Simulation summary

At the r2SCAN level, an O atom (bonded to 4 In; 3.63 Å from the defect) at an O vacancy with one H 3.8 Å away (charge -1; as H on metal; the missing O was bonded to 3 In and 1 Zn; the metals nearest to the vacant site are Zn at 1.8 Å, In at 1.8 Å, In at 2.2 Å, Zn at 2.9 Å and In at 3.2 Å) in amorphous InZnO_x (In/Zn = 2/1) (remark: not checked against measurements; a learned potential made the glass; it may ionize in a larger cell; metals trap two of the electrons, and in HSE06 such forms are almost never as stable as charge +1; without the cell's charged background, about 0.2 eV higher per unit of positive charge; with the core hole its sign may differ) shows an initial-state O 1s binding-energy shift (relative to its element's mean in the defect-free film) of 0.12 eV and an initial-state O 1s binding-energy shift (relative to the same atom without the defect) of -0.12 eV. According to PBEsol ΔSCF on r2SCAN+rVV10 geometries, a Si atom (in C4H13N2Si; bonded to H and 2 N, and to Si of the surface) of the adsorbed product of the step Si-H* + SiH(NMe2)3 → Si-SiH(NMe2)2* + HNMe2 on Si0.5Ge0.5(100)-(2×1), with one H on each dimer atom (coverage 0.82 per nm²) (remark: not checked against measurements; one random arrangement of the alloy; the product may have lower forms) has a core-level Si 2p3/2 binding-energy shift (relative to Si bonded to H and 3 N in gaseous SiH(NMe2)3) of -1.19 eV.